Computed values

DFT-r2SCAN predicts that a single Rh impurity atom in a borosilicate glass of composition four B to 15 Si (defect charge 0, ensemble average over cells) (remark: the glass is a bond-switching model) has a Bader net charge q_B of Rh at the top of the migration barrier of 0.10 e, a total magnetic moment at the transition state of migration of 1 μ_B, a first-neighbor distance of Rh at the saddle point for migration of 2.39 angstrom and a strain energy of the glass at the transition state of migration of 0.57 eV.